DFT results

Formula & Symmetry & Functional & Remark & Result \\
\hline
Ba2PtAuZn & P21/m & DFT (r2SCAN) & - & number of electrons in occupied 5p states per Ba atom 6.0; occupied Ba 5p band centre relative to E$_F$ -14.00 eV; number of electrons in occupied 5d states per Pt atom 9.5; occupied Pt 5d band centre relative to E$_F$ -2.82 eV; number of electrons in occupied 5d states per Au atom 9.8; occupied Au 5d band centre relative to E$_F$ -4.57 eV \\
Sr2TiSnO6 & Fm-3m & hybrid DFT (HSE06) & - & calculated E$_g$ 4.85 eV \\
Pu$_2$Br$_2$Cl$_3$ & C2/m, No. 12 & r²SCAN+rVV10 shifted to the HSE06 gap & - & refractive index n for 589 nm light polarised at 52° to the c axis 1.81; real part of the refractive index at 589 nm with the electric field 31° off the a axis 2.28; n$_b$(589 nm) 2.30 \\
MgFePt6 & P4/mmm & DFT (r2SCAN) & metallic, and in good metals electrons carry most of the heat & bulk-to-shear modulus ratio 2.50; longitudinal elastic wave velocity (v$_l$) 4.45 km s⁻¹; shear sound velocity 2.27 km s⁻¹; average elastic wave velocity v$_m$ 2.55 km s⁻¹; θ$_{Debye}$ 308 K; glass limit of κ$_{lat}$ 0.83 W m-1 K-1 \\